Simulation summary

With PBEsol on rescaled r2SCAN geometries, we obtain for an isolated [001] nanowire with a diameter of 0.43 nm, made of orthorhombic TiSi₂ (titanium silicide) in Fddd (axes chosen so that a < b < c, 9-atom Ti₃Si₆ repeat unit) (remark: not checked against measurements; partly reconstructed from the ideal cut) an excess energy over the bulk crystal (0 K) of 1.685 eV/atom and an excess energy per nominal surface area (0 K) of 2.11 J/m².
With HSE06 on r2SCAN geometries, we obtain for GaAs (space group F-43m) doped with 6.9×10²⁰ cm⁻³ Y occupying 3.12% of the Ga sublattice (periodically repeated neutral dopants, lattice constants fixed at the undoped r2SCAN values, no SOC) (remark: this method missed its lab check) a theoretical change in the band gap on doping (between the host-like band edges) of 0.084 eV.
With HSE06-D3(BJ)//r2SCAN+rVV10, we obtain for the reaction O-Y(C5H5)2* + O3 → O-Y(C5H5)(C5H5O3)* (oxidant's insertion; following O-H* + YCp3 → O-Y(C5H5)2* + CpH; the grafted Y is bonded to one O and one OH of the surface) on low-cristobalite SiO₂(101) with 4.9 single silanol groups per square nanometre (in-plane supercell area 1.63 nm²) (remark: not checked against measurements) a reaction energy (from the separated reactants to the product) of -1.17 eV.
Calculations on Pd in place of one Nb atom 0.7 Å below the Si-terminated NbSi2(10-12) surface with RPBE on rescaled rev-vdW-DF2 geometries (remark: the same calculation in rev-vdW-DF2 missed its lab check on pure metals) yield a substitution energy (Pd taken from solid Pd, Nb returned to solid Nb) of 0.30 eV and a segregation energy (from the like site 4.1 Å deep, negative if this site is favored) of -1.42 eV.
With harmonic transition-state theory on r2SCAN+rVV10//rev-vdW-DF2, we obtain for Mo(CH₂CHCHCH₂)₃(ads) → Mo(CH₂CHCHCH₂)₂(CH₂CHCCH₂)(ads) + H(ads) on Mo(110) at an O precoverage of 11.4 nm⁻² (slab cell with a surface area of 1.75 nm²) (remark: the same calculation in rev-vdW-DF2 missed its lab check on clean surfaces' barriers; the layer has a lower arrangement that the search missed; the barrier may be far too high, as the path may not begin at the reactant's lowest pose; the layer rearranges into a higher form than its reference, and a lower one may exist; any barrier to entering the layer is left out; may be too fast, as any rise to the separated fragments isn't counted) a log10 of the reaction probability per collision from the gas (300 °C, if the layer doesn't block it) of 0.0.
Calculations on a N–vacancy defect pair (Nᵢ–V_Al) in cubic Al₃Lu intermetallic in Pm3̄m with DFT (PBEsol) (remark: not checked against measurements) yield a formation energy relative to that of N's most stable site (extreme Al-rich limit, where a native defect costs no energy) of 1.25 eV, a formation energy relative to that of N's most stable site (extreme Lu-rich limit, where a native defect costs no energy) of 0.20 eV and a formation energy relative to that of N's most stable site (chemical potentials midway between their two extremes) of 0.66 eV.
With DFT-LDA, we obtain for WSSe bilayer halfway between AbA BcB and AbA CaC stacking, lower layer S-W-Se and upper layer Se-W-S from the bottom (ε_xx = ε_yy = -2%, atomic planes listed from the bottom, A/B/C for anions and a/b/c for cations) (remark: not checked against measurements) an energy relative to AbA BcB stacking of 14.42 meV per unit cell and an interlayer spacing between the facing atomic planes of 3.307 Å.
Calculations on atomic H adsorbed on Ru(10-15) precovered with 1.8 dmpd per nm² (1.69 nm² cell, dmpd: 2,4-dimethylpentadienyl) with rev-vdW-DF2 (remark: this method missed its lab check on clean surfaces; the clean surface's cell may differ in width) yield a change in adsorption energy from the clean surface (positive if weaker) of -0.01 eV.
Calculations on a free-standing (100) nanofilm (thickness 0.84 nm) of cubic ScAl intermetallic in Pm3̄m (5 atomic layers, Al-terminated on both sides, T = 300 K, transport along [010]) with r2SCAN meta-GGA (remark: not checked against measurements) yield a ballistic conductance per width (Fermi level shifted by -0.2 eV) of 5.26 G₀/nm, a ballistic conductance per width (Fermi level shifted by -0.1 eV) of 5.11 G₀/nm, a ballistic conductance per width (Fermi level shifted by +0.1 eV) of 4.26 G₀/nm and a ballistic conductance per width (Fermi level shifted by +0.2 eV) of 3.65 G₀/nm.
With LAK on r2SCAN geometries, we obtain for a Zn atom (bonded to 4 O; to 5 O without the defect; 2.36 Å from the defect) at an O vacancy with one H 3.5 Å away (charge -1; as H on metal; the missing O was bonded to 1 In and 3 Zn; the metals nearest to the vacant site are In at 1.6 Å, In at 1.8 Å, Zn at 2.0 Å, Zn at 3.6 Å and In at 3.9 Å) in InGaZnO₄ (amorphous, quench rate = 270 K/ps) (remark: such values missed their lab check; a learned potential made the glass; metals trap two of the electrons, and in HSE06 such forms are almost never as stable as charge +1; includes a lasting rearrangement of the glass) a quadrupole coupling C_Q of ⁶⁷Zn of 25.7 MHz.
Calculations on an isolated [111] nanowire with a diameter of 1.26 nm, made of cubic TiN (titanium nitride) in Fm3̄m (modeled as a periodic Ti₄₈N₄₈ cell of 96 atoms) with r2SCAN meta-GGA (remark: magnetic here, unlike the bulk, perhaps spuriously) yield a mean change in bond length on relaxing from the ideal cut of -1.8 % and a largest distance between nuclei across the wire of 11.8 Å.
With rev-vdW-DF2, we obtain for a MoO₂Br₂ adsorbate on Si-terminated Mo₃Si(110) bearing 14.8 H atoms nm⁻² (slab cell with a surface area of 1.35 nm²) (remark: this method missed its lab check on clean surfaces; the layer rearranges into a higher form than its reference, and a lower one may exist; it may split as it lands) a change in adsorption energy from the clean surface (positive if weaker) of 0.35 eV.
Calculations on the gas-phase reaction Rh(iPr-amd)(CO)2 + H2 → RhH(CO)2 + HiPr-amd (iPr-amd: N,N'-diisopropylacetamidinato) with transition-state theory on PBE0-D3(BJ) (remark: not checked against measurements; the saddle lies below the separated products; oxidative addition wasn't searched) yield a log10 of the rate per molecule in s⁻¹ under 100 Pa of the co-reactant (400 °C) of -2.2.
Calculations on the removal of one surface atom as H2O(g) on HF-treated Al₂O₃(0001) (alpha phase, bare before treatment, 7.3 molecules adsorbed per nm²) (1.37 nm² slab cell) with rev-vdW-DF2//r2SCAN+rVV10 (remark: not checked against measurements; a rebuilt layer, which a real surface needn't reach; an upper bound) yield a removal energy (at the easiest site found, with any ligands taken from the surface) of 1.85 eV.
Calculations on the oxidation of the Si-Si bond of SiH(OH)-Si by H₂O₂ with F⁻ in water, on an edge of a ten-atom silicon cage capped with H as on a (100) face (cluster model) (extra explicit H2O: 3, etchant: 1 M and preassociated, oxidation: multistep) with ωB97M-V/C-PCM//B3LYP-D4 (remark: this method missed its lab check; the change with temperature is unreliable) yield a log10 of the Eyring rate per bond in s⁻¹ (80 °C, 1 mol/L of preassociated etchant) of 2.5.
Calculations on the reaction Si-H + NH3 → Si-NH2 + H2 of one molecule with one Si-H bond in hydrogenated amorphous silicon (a-Si:H) containing 10% hydrogen (H₁₂Si₁₀₈ supercell) (at one representative 1.5 Å bond, attacked Si with bond lengths Si–H 1.50 Å and Si–Si 2.30, 2.32 and 2.32 Å, leaving H bonded to 1 Si) with transition-state theory on r2SCAN+rVV10 (remark: not checked against measurements; a learned potential made the glass; other bonds change too; some cells of the glass have a lower form; the highest of 2 saddles; no tunnelling or back reaction) yield a log10 of the rate per bond in s⁻¹ (in equilibrium with the gas at 1 bar, 400 °C) of -2.6 and a log10 of the rate per bond in s⁻¹ (in equilibrium with the gas at 1 bar, 900 °C) of 1.0.
Calculations on a B–N defect pair (B_Si–N_O) in sinoite (Si₂N₂O) (charge 0, spin 1, about C1 symmetry, nucleus: Si with 4 N at 1.70 to 1.80 Å, 1.8 Å from the atom with the most spin) with DD-PBE0 on HSE06 geometries yield a net spin on the atom (in its Voronoi cell) of 0.004 electrons.
With HSE06 (partly with r2SCAN force constants) + T-matrix and Boltzmann transport, we obtain for Rh at the Ge position (Rh_Ge) in zinc-blende GeSi (modeled as ordered, uncharged defects at 1E20/cm³, 1 unpaired e⁻ each) (remark: the same calculation in r2SCAN missed its lab check; leaves out scattering by the defect's spin or reorientation; rough, as its electronic state depends on the k-points; the real, disordered material conducts heat much less well) a lattice thermal conductivity at 200 K of 35.7 W/(m K), a lattice thermal conductivity at 400 K of 26.3 W/(m K) and a lattice thermal conductivity at 600 K of 21.5 W/(m K).
Calculations on transition state no. 3 for the aqueous hydrolysis of the Si-O bond in the SiO₂ cluster model SiF₃-OSi(OH)₃ by H2O (6 further explicit waters, in pure water, associative path; at this point: H transfer) with B3LYP-D4/C-PCM yield a Si-O distance (bond to the leaving group) of 1.852 Å and a magnitude of the imaginary frequency of 462 cm-1.
With HSE06 hybrid DFT, we obtain for a Sc–C defect pair (Sc_Si–Cᵢ) in 4H-SiC in P6₃mc (Si_k site, net magnetic moment 0 μB when the charge is +3 and 1 μB when it is +2) (remark: the same atoms are lower as another defect; one charge is never the lowest (negative U); an unsure charge correction; such values missed their lab check) an emission width at 0 K (electron capture at charge +3) of 0.46 eV.
With r2SCAN with a full core hole, we obtain for an O atom (neighbours Ga at 1.82 Å (which has 4 O), Ga at 1.97 Å (5 O), Ga at 2.11 Å (5 O), Ga at 2.24 Å (5 O)) in amorphous Ga-Zn oxide (Ga:Zn = 2:1) (defect-free, quenched sample 5, 1 eV broadening, energy scale calibrated to ZnO's measured peak) (remark: not checked against measurements; a learned potential made the glass) a peak cross-section of the O K-edge absorption (1st of 4 peaks) of 0.85 Mb, a peak cross-section of the O K-edge absorption (2nd of 4 peaks) of 0.88 Mb, a peak cross-section of the O K-edge absorption (3rd of 4 peaks) of 1.10 Mb and a peak cross-section of the O K-edge absorption (4th of 4 peaks) of 0.32 Mb.
With DFT (PBEsol), we obtain for atomic site-swapping disorder in tetragonal LaSi₂ (lanthanum silicide) in I4₁/amd (long-range atomic order 0.74, ordered limit 1, random limit 0) (remark: from only two cells; the lattice partly rebuilt itself on relaxing; a cell changed shape, which a film might not allow; not fully relaxed) a shortest distance from La to the nearest La of 2.99 Å, a shortest distance from La to the nearest Si of 2.71 Å and a shortest distance from Si to the nearest Si of 2.27 Å.
With DFT (PBEsol), we obtain for Y at the Σ5 (001) twist grain boundary in fcc Cu (one solute atom per 0.64 nm²) (remark: only its sign in r2SCAN was checked against measurements) a Rice-Wang change in the work of separation per solute atom (negative if embrittling) (solute at its most stable site on either fracture surface) of -0.69 eV.
Calculations on the aqueous cleavage of the Si-O bond of Si(CF₃)(OH)₂-OSiH₃ (a cluster model of a low-k film or a silane's monolayer) by HF with H₃O⁺ (associative mechanism, 3 additional explicit waters, preformed etchant complex at 1 mol/L) with r2SCAN-D4/SMD//B3LYP-D4 (remark: this method missed its lab check) yield a Gibbs energy of the reactant complex relative to the separated reactants (25 °C) of 21.1 kJ/mol, a Gibbs energy of the first transition state relative to the separated reactants (Si-F forms and H transfer, 25 °C) of 37.6 kJ/mol, a Gibbs energy of the first intermediate relative to the separated reactants (adduct, 25 °C) of 18.8 kJ/mol, a Gibbs energy of the second intermediate relative to the separated reactants (adduct, 25 °C) of 29.6 kJ/mol, a Gibbs energy of the third transition state relative to the separated reactants (Si-O breaks, 25 °C) of 34.3 kJ/mol and a Gibbs energy of the product complex relative to the separated reactants (25 °C) of 16.6 kJ/mol.
Calculations on an O atom (bonded to 3 Ga; 2.41 Å from the defect) at an O vacancy holding one H (charge -1; as H on metal; the missing O was bonded to 3 Ga; nearest metals Ga at 1.5 Å, Ga at 1.5 Å, Ga at 1.8 Å, Ga at 3.3 Å and Ga at 3.5 Å) in amorphous gallium zinc oxide with an atomic Ga:Zn ratio of 5:1 with r2SCAN meta-GGA (remark: not checked against measurements; a learned potential made the glass; metals trap two of the electrons; without the cell's charged background, about 0.2 eV higher per unit of positive charge; with the core hole its sign may differ) yield an initial-state O 1s binding-energy shift (relative to its element's mean in the defect-free film) of 0.61 eV and an initial-state O 1s binding-energy shift (relative to the same atom without the defect) of -0.22 eV.
With PBEsol on HSE06 geometries, we obtain for Mg on Hf's site next to Si on Hf's site in monoclinic HfO2 in P21/c (charge -1, spin 1/2, about C1 symmetry, nucleus: Si with 5 O at 1.67 to 1.84 Å, part of the defect, 1.72 Å from the atom with the most spin) (remark: this charge is never the stable one; the isotropic part lacks core polarization) an isotropic ²⁹Si hyperfine coupling a of 18.7 MHz and an axial ²⁹Si hyperfine coupling b (A∥ = a + 2b) of -0.53 MHz.
With LAK on r2SCAN geometries, we obtain for a Ga atom (bonded to 4 O; 3.75 Å from the defect) at interstitial H (charge +1; as a hydroxyl; nearest metals Ga at 2.5 Å, In at 2.6 Å, Ga at 2.7 Å, Ga at 2.8 Å and In at 3.2 Å) in amorphous indium gallium oxide with an atomic In:Ga ratio of 1:2 (remark: such values missed their lab check; a learned potential made the glass) a quadrupole coupling C_Q of ⁷¹Ga of 12.3 MHz.
With ωB97M-V/SMD//B3LYP-D4, we obtain for F⁻-induced Si-Ge bond rupture in Si(OSiH₃)₂(GeH₃)-GeH₃ in water, a cluster model of SiGe covered by its native oxide (with 3 extra explicit water molecules and 1 M etchant, via an associative route) (remark: this method missed its lab check; ωB97M-V's barriers for Ge and SiGe are far above those from measured etch rates) a Gibbs energy barrier at 25 °C (largest rise from the reactants or any minimum reached first) of 37.5 kJ/mol, a log10 of the Eyring rate per bond in s⁻¹ (25 °C, 1 mol/L of etchant) of 6.2 and a log10 of the second-order Eyring rate constant per bond in L mol⁻¹ s⁻¹ (25 °C, dilute limit) of 6.2.
Calculations on a metal with a share of the trapped electrons at an O vacancy holding one H (charge -1; with two electrons trapped on metals) in amorphous multicomponent oxide with In, Ga and Zn cations in a mole ratio of 3:1:2 with HSE06 ΔSCF on r2SCAN geometries (remark: not checked against measurements; a learned potential made the glass; without the cell's charged background, about 0.2 eV higher per unit of positive charge; most sites may ionize in a larger cell; some sites aren't minima in HSE06; most sites are probably less stable than at charge +1) yield a core-level Ga 2p binding-energy shift (relative to its element's mean in the defect-free film, mean over 6 sites where that is Ga) of -0.62 eV, a core-level Ga 2p binding-energy shift (relative to its element's mean in the defect-free film, lowest of 6 sites where that is Ga) of -0.93 eV and a core-level Ga 2p binding-energy shift (relative to its element's mean in the defect-free film, highest of 6 sites where that is Ga) of -0.38 eV.
Calculations on an isolated Co atom on a single MoSe₂ layer with r2SCAN+rVV10 (remark: this method missed its lab check on metal adatoms) yield an adsorption energy from the free atom (negative if bound) of -1.994 eV.
Calculations on V on Si's site in NiSi in Pnma with PBEsol on r2SCAN geometries (remark: not checked against measurements) yield a solution energy (against bulk V and bulk Si) of 1.96 eV.
Calculations on a surface Pt atom (bonded to 9 Pt, and to Cl of the adsorbate; level with the adsorbate-free surface's top heavy atom; one of 4 alike) beside the adsorbed product of the step AlCl3 → AlCl2* + Cl* on bare Pt(111) (coverage 0.94 per nm²) with RPBE ΔSCF on r2SCAN+rVV10 geometries (remark: its lab check passed, but had no case like this; the program warned about the relaxation's electronic state; the product may have lower forms) yield a core-level Pt 4f7/2 binding energy (from the Fermi level, calibrated to one measured line) of 70.92 eV and a core-level Pt 4f7/2 binding-energy shift (relative to the substrate's own line) of -0.14 eV.